Pt2AgB (space group P21/m), Pb substituting for Ag, 1 in 8
functional: BLYP
remark: doubtful: it includes the strain energy of another functional's geometry
substitution energy E_sub: 0.75 eV

orthorhombic Hf4CN (space group Cmmm, orthorhombic), W on the Hf site (next to 2 C and 1 N), on 1 of 16 sublattice sites
functional: mBEEF
remark: doubtful: it includes the strain energy of another functional's geometry
substitution energy E_sub: 1.15 eV

hexagonal Zr5CSb3 (space group P6_3/mcm, hexagonal), Na on the Zr site (17-fold site), on 1 of 20 sublattice sites
functional: PET-MAD-S 1.6 (machine-learned potential)
substitution energy E_sub: 1.90 eV

orthorhombic Ag2O3 (space group Fdd2, orthorhombic), Bi on the Ag site, on 1 of 12 sublattice sites
functional: r2SCAN+rVV10
remark: doubtful: it includes the strain energy of another functional's geometry
substitution energy E_sub: -2.56 eV

Rh2PtNi (space group P4/mmm), Fe substituting for Pt, 1 in 8
functional: DFT-PBEsol
substitution energy E_sub: 0.00 eV

rhombohedral RhBO3 (space group R-3c, rhombohedral), Pt on the Rh site, on 1 of 8 sublattice sites
functional: hybrid DFT (HSE06)
remark: doubtful: it includes the strain energy of another functional's geometry
substitution energy E_sub: 2.82 eV

tetragonal Ni2Pd9Te (space group P4/mmm, tetragonal), Pt on the Pd site (site 2 of 4), on 1 of 18 sublattice sites
functional: SOGGA11
remark: doubtful: it includes the strain energy of another functional's geometry
substitution energy E_sub: -0.25 eV

monoclinic MnCaGe2O7 (space group C2, monoclinic), vanadium on the Ge site, on 1 of 6 sublattice sites
functional: hybrid DFT (HSE06)
substitution energy E_sub: -3.94 eV

trigonal Pb3Mg3P2TeO14 (space group P321, trigonal), Sb on the P site, on 1 of 4 sublattice sites
functional: WC
remark: doubtful: it includes the strain energy of another functional's geometry
substitution energy E_sub: 5.14 eV

rhombohedral BiAlO3 (space group R3c), Sb substituting for Al, 1 in 8
functional: r2SCAN+D3(BJ)
substitution energy E_sub: 7.92 eV

spinel Ni2GeO4, Cl on the O site, on 1 of 32 sublattice sites
functional: DFT-PBEsol
substitution energy E_sub: 3.00 eV

hexagonal perovskite NiBaO3, Fe on the Ni site, on 1 of 6 sublattice sites
functional: DFT (r2SCAN)
remark: doubtful: the run may have ended in a false, metastable or unconverged electronic or spin state
substitution energy E_sub: -1.12 eV